{"compound": "trigonal RbNaSO₄", "space_group": "P31c", "method": "r²SCAN", "average electron effective mass [mₑ]": 0.58}
{"compound": "triclinic Ca₃AlP₃", "space_group": "P1̄", "method": "r²SCAN+rVV10", "average electron effective mass [mₑ]": 0.90}
{"compound": "tetragonal RbNa₂NiO₂", "space_group": "I4/mmm", "method": "r²SCAN + spin-orbit coupling", "m_orb(Ni) for M ∥ b [μB]": 0.040, "m_orb(Ni) for M ∥ a [μB]": 0.053}
{"compound": "rhombohedral GaAsO₃", "space_group": "R3m", "method": "r²SCAN", "convex hull distance ΔE_hull [meV atom⁻¹]": 86, "cohesion energy [eV per atom]": 4.44, "ρ [g/cm3]": 5.14}
{"compound": "L21 Ni₂VGa", "method": "r²SCAN", "second-order elastic constant C11 [GPa]": 217, "second-order elastic constant C12 [GPa]": 201, "second-order elastic constant C44 [GPa]": 122}
{"compound": "trigonal Au₂SnTe₃", "space_group": "P3̄m1", "method": "r²SCAN+rVV10", "imaginary part of the interband dielectric function at 3 eV": 11, "imaginary part of the interband dielectric function at 5 eV": 3.4}
{"compound": "Rb2TlTaS4", "space_group": "I-4", "method": "r²SCAN+rVV10", "calculated bandgap [eV]": 2.0}
{"compound": "orthorhombic Y₃Ir₂Pd", "space_group": "Cmmm", "method": "r²SCAN", "atomic volume [Å^3/atom]": 20}
{"compound": "tetragonal Zr₅Ga₂Si", "space_group": "I4/mcm", "method": "r²SCAN", "Fermi-level density of states [per eV per atom]": 0.75}
{"compound": "rhombohedral SrAu₂Ga", "space_group": "R3̄m", "method": "r²SCAN", "modulus of the gallium nuclear quadrupole coupling e²Qq/h [MHz]": 33.1, "highest Ga NQR frequency [MHz]": 16.5}
{"compound": "orthorhombic La₃AsTe₆", "space_group": "Cmc2₁", "method": "r²SCAN+rVV10", "hole eff. mass (c direction) [mₑ]": 1.4, "hole effective mass along the a axis [mₑ]": 4.1, "hole mass along the b-axis [mₑ]": 5.6}
{"compound": "monoclinic C₆H₇N₃", "space_group": "P2₁/c", "method": "r²SCAN+rVV10", "ΔE(VB1–VB2) [eV]": 0.00}
{"compound": "orthorhombic TaNiAu", "space_group": "Imm2", "method": "r²SCAN", "worst-axis ρ0λ [×10⁻¹⁶ Ω m²]": 22.6}
{"compound": "trigonal AcMnAsO₆", "space_group": "P312", "method": "r²SCAN+U", "maximum sphere-projected spin moment [μB]": 2.61}
{"compound": "rhombohedral Sn₄Bi₃", "space_group": "R3̄m", "method": "r²SCAN+rVV10", "atomic volume [Å^3/atom]": 31}
{"compound": "Ba3Zn4Si4", "space_group": "Immm", "method": "r²SCAN", "imaginary part of the interband dielectric function at 3 eV": 14, "imaginary part of the interband dielectric function at 5 eV": 6.8}